[DFT-HSE06] intermetallic Pt₂AgSn₄ (R3̄m): density of states within about 0.4 eV of the Fermi level = 0.305 states/eV per atom
[PET-OMat-S (machine-learned potential)] intermetallic Fe₃Ni₄Pd (Cmmm): transverse speed of sound in a polycrystal = 2.965 km/s, elastic Debye temperature = 432.9 K
[DFT-r2SCAN] intermetallic CaAg₄Al₆ (P6̄m2), point defect Pd_Ag (9-fold site), site fraction 1/12: substitution energy = -2.26 eV
[DFT-r2SCAN] Ba2La4Sb3O2 (I4/mmm): lattice constant a = 4.974 Å, lattice constant c = 27.32 Å